Calculations on the reaction Ru(EtCp)(NC4H4) → C11H12NRu* + H* (by C-H scission; Ru(EtCp)(NC4H4) = (ethylcyclopentadienyl)(pyrrolyl)ruthenium) at a full inhibitor layer of acetic acid (bound by AcOH → C2H3O2* + ½ H2; 7.6 per nm²), less one molecule per cell, on bare Ru(0001) (1.57 nm² cell) with r2SCAN+rVV10 yield a Bader charge of the reacting C atom at the transition state of 0.15 e and a Bader charge of the reacting H atom at the transition state of 0.01 e.